Compound, Case, Theory, Remark, Estimated outward kinetic energy Ek retained by ZnCl2 after ejection by a recoil of 6.541 eV [eV], Estimated outward kinetic energy Ek retained by ZnCl2 after ejection by a recoil of 6.932 eV [eV], Estimated outward kinetic energy Ek retained by ZnCl2 after ejection by a recoil of 10.21 eV [eV]
"initially bare wurtzite ZnO(10-10), then modified (O replaced by 2 Cl: 1.5 per nm²)", "recoil ejection of ZnCl from the surface, kick along the outward normal to the group ZnCl as a whole with ligands that it shared with its neighbours, which has 2 Zn-O, 1 Zn-Cl and 2 Cl-Zn bonds to the surface and whose Zn lies 2.85 Å below the highest atom, 1.34 nm² cell at 0 K", r²SCAN molecular dynamics, not checked against measurements, 0.20, 0.57, 3.46